Computed values

## Al(CH<sub>3</sub>)<sub>3</sub>/Mo(321) with 1.8 acac nm⁻² preadsorbed, 1.67 nm² cell, acac: acetylacetonate
RPBE//rev-vdW-DF2 results
remark: the same calculation in rev-vdW-DF2 missed its lab check on clean surfaces; an adsorbed state may be short-lived; it may split as it lands; the layer has a lower arrangement that the search missed; the clean surface's cell may differ in width
E<sub>ads</sub> − E<sub>ads</sub>(clean surface), positive if weaker: 0.62 eV

## chd adsorbed on Ru(0001) precovered with 2.5 acac per nm², 1.59 nm² cell, acac: acetylacetonate, chd: 1,3-cyclohexadiene
RPBE//rev-vdW-DF2 results
remark: the same calculation in rev-vdW-DF2 missed its lab check on clean surfaces; the clean surface's cell may differ in width
E<sub>ads</sub> − E<sub>ads</sub>(clean surface), positive if weaker: 1.37 eV

## RhH(CO)<sub>4</sub> adsorbed on the Rh(111) surface precovered with 7.9 × 10^14 O atoms/cm², cell cross-section 1.01 nm^2
rev-vdW-DF2 results
remark: this method missed its lab check on clean surfaces; a ligand is bound by another atom than usual; the layer rearranges into a higher form than its reference, and a lower one may exist; an adsorbed state may be short-lived; it may split as it lands; a bond is so stretched that an adsorbate may be little more than its pieces; the search may have missed a lower arrangement of the layer; it binds differently on the clean surface
E<sub>ads</sub> − E<sub>ads</sub>(clean surface), positive if weaker: 2.03 eV